Calculated properties

Q: What does PBEsol give for Cu₃Al₂ [C2/m]?
A: The ΔEf is -0.19 eV/atom.
Experimentally, Cu3Al2 (phase not stated) has a formation enthalpy of -26.2 kcal/mol (298 K).

Q: What does PBEsol give for a neutral aluminum monovacancy in cubic cesium hexafluoroaluminate (40-atom cell)?
A: The net μ_spin per cell is 3 Bohr magnetons and the highest spin magnetic moment among all atomic sites is 0.374 Bohr magnetons.